{"compound": "ordered Hg0.5Zn0.5S", "space_group": "P6_3mc, No. 186", "system": "+0.8% uniaxial deformation along [11-20]", "method": "PBEsol", "remark": "without LO-TO splitting", "top zone-centre optical mode [cm⁻¹]": 328}
{"compound": "ordered InP0.25As0.75", "space_group": "P-43m, No. 215", "system": "+1.6% uniaxial deformation along [111]", "method": "r²SCAN", "remark": "without LO-TO splitting", "top zone-centre optical mode [cm⁻¹]": 295}
{"compound": "Hf2N2S", "space_group": "Immm, No. 71", "method": "PBEsol", "remark": "without LO-TO splitting", "top zone-centre optical mode [cm⁻¹]": 678}
{"compound": "NiV2", "space_group": "Fm-3m, No. 225", "system": "12 GPa", "method": "PBE", "remark": "without LO-TO splitting", "top zone-centre optical mode [cm⁻¹]": 257}